Simulation summary

* 2H-TaS2: DFT (PBE) density of states within about 0.2 eV of the Fermi level 0.745 states/eV per atom
* ordered PdGe0.5Si0.5 [P2_1]: r2SCAN meta-GGA density of states within about 0.2 eV of the Fermi level 0.283 states/eV per atom
* HfNbAlC [P-3m1], (10-10) face, 5.5 Å thick layer: r2SCAN meta-GGA density of states within about 0.2 eV of the Fermi level 0.653 states/eV per atom
* IrAl, (110)-oriented film, slab thickness of about 11 Å: DFT-LDA density of states within about 0.2 eV of the Fermi level 0.310 states/eV per atom
* Cu [Fm-3m], (111) surface, 16.8 Å film: r2SCAN+D3(BJ) density of states within about 0.2 eV of the Fermi level 0.306 states/eV per atom
* Nb2Cr2CN [P4mm]: DFT (PBE) density of states within about 0.2 eV of the Fermi level 0.435 states/eV per atom
* IrCo [R-3m], (11-20) face, 9.2 Å thick layer: DFT (PBE) density of states within about 0.2 eV of the Fermi level 1.427 states/eV per atom, spin polarisation near the Fermi level -13.20 %, largest spin moment on one atom 1.783 μB
* CoRu [R-3m], (11-20) face, 6.4 Å thick layer: DFT-LDA density of states within about 0.2 eV of the Fermi level 1.556 states/eV per atom, spin polarisation near the Fermi level -9.19 %, largest spin moment on one atom 1.352 μB
* monoclinic Co3Se4, (0 0 1) face, 15.8 Å thick layer: DFT (PBEsol) density of states within about 0.2 eV of the Fermi level 0.829 states/eV per atom, spin polarisation near the Fermi level -5.74 %, largest spin moment on one atom 0.519 μB
* CoNiGeSi3, (11-20)-oriented film, ~8 Å thick, outermost Co replaced by Pt: r2SCAN meta-GGA density of states within about 0.2 eV of the Fermi level 0.152 states/eV per atom
* Pt2Se3Te [P3m1]: r2SCAN meta-GGA density of states within about 0.2 eV of the Fermi level 0.254 states/eV per atom
* TaSnSe4 [P2/m], sheet, 1 layer: r2SCAN+rVV10 density of states within about 0.2 eV of the Fermi level 0.403 states/eV per atom
* TaSnSe2S2 [Pm], sheet, 1 layer: PBE+D3(BJ) density of states within about 0.2 eV of the Fermi level 0.374 states/eV per atom
* WMoVS6 [Cm]: r2SCAN+D3(BJ) density of states within about 0.2 eV of the Fermi level 0.344 states/eV per atom
* TiTaSi2 [P-6m2]: DFT (PBEsol) density of states within about 0.2 eV of the Fermi level 0.417 states/eV per atom, mean Fermi velocity 6.573 10⁵ m/s
* ThSb2 [P4/nmm], (1 0 0) face, 8.7 Å thick layer: DFT (PBEsol) density of states within about 0.2 eV of the Fermi level 0.680 states/eV per atom
* BiPd [P6_3/mmc]: PW91 density of states within about 0.2 eV of the Fermi level 0.472 states/eV per atom, mean Fermi velocity 8.656 10⁵ m/s
* ZrWC2 [P-6m2], (11-20) face, 7.6 Å thick layer: WC density of states within about 0.2 eV of the Fermi level 0.495 states/eV per atom
* Cu2Al3 [P-3m1], (10-10) surface, 3.6 Å film: PBE+D3(BJ) (remark: doubtful: the k-mesh, or the interpolation on it, may be too coarse) density of states within about 0.2 eV of the Fermi level 0.571 states/eV per atom
* AgAl [P-6m2], (11-20) surface, 5.8 Å film: DFT (PBEsol) density of states within about 0.2 eV of the Fermi level 0.332 states/eV per atom
* zinc-blende FeN [F-43m]: DFT (PBE) density of states within about 0.2 eV of the Fermi level 0.651 states/eV per atom, mean Fermi velocity 3.666 10⁵ m/s
* Ti2BC, (100)-oriented film, thickness: approx. 9 Å, indexing: ordered cell, substitution: Hf for outermost Ti: DFT (PBE) density of states within about 0.2 eV of the Fermi level 0.398 states/eV per atom
* CaPd2As2 [I4/mmm], (1 0 0) face, 8.6 Å thick layer: r2SCAN meta-GGA density of states within about 0.2 eV of the Fermi level 0.400 states/eV per atom
* LiCoO2 [P4/mmm], (1 1 0) face, 4.2 Å thick layer: DFT (PBE) density of states within about 0.2 eV of the Fermi level 0.563 states/eV per atom, spin polarisation near the Fermi level -47.73 %, largest spin moment on one atom 2.230 μB
* ZrFePdSi2 [I-4m2]: DFT (PBE) density of states within about 0.2 eV of the Fermi level 0.550 states/eV per atom
* ordered NbAs0.5P0.5 [Imm2], (1 0 0) face, 6.7 Å thick layer: PW91 density of states within about 0.2 eV of the Fermi level 0.652 states/eV per atom
* ordered PtGe0.5Si0.5 [Pmn2_1], (1 0 0) face, 5.5 Å thick layer: DFT (PBE) density of states within about 0.2 eV of the Fermi level 0.440 states/eV per atom
* NbAs2 [I4/mmm], (1 1 0) face, 7.2 Å thick layer: DFT (PBEsol) density of states within about 0.2 eV of the Fermi level 0.583 states/eV per atom
* Fe3Sn, (0001)-oriented film, ~8 Å thick, outermost Sn replaced by Ga: r2SCAN meta-GGA density of states within about 0.2 eV of the Fermi level 0.773 states/eV per atom, spin polarisation near the Fermi level -52.63 %, largest spin moment on one atom 2.880 μB
* CaSr3 [Pm-3m]: DFT (PBEsol) density of states within about 0.2 eV of the Fermi level 1.249 states/eV per atom, mean Fermi velocity 2.814 10⁵ m/s
* HfZr2N3 [I4/mmm], (110) surface, 6.9 Å film: rev-vdW-DF2 density of states within about 0.2 eV of the Fermi level 0.342 states/eV per atom
* TaMn2 [P6_3/mmc], (10-10) face, 4.1 Å thick layer: DFT (PBEsol) (remark: doubtful) density of states within about 0.2 eV of the Fermi level 2.160 states/eV per atom